[DFT-PBEsol] GaS, Si dopant on a Ga site (Si_Ga) in a sheet, 1 out of 18: a = 3.565 Å, geometric thickness (center to center of the outermost atoms) = 4.668 Å, mean dopant–neighbour distance over the 4 closest atoms = 2.248 Å, relative change in area per atom = -0.180 %
[optB88-vdW] molysite (Cl3Fe) [#148], ultrathin sheet, 2 layers thick (remark: not the ground state): IP = 7.34 eV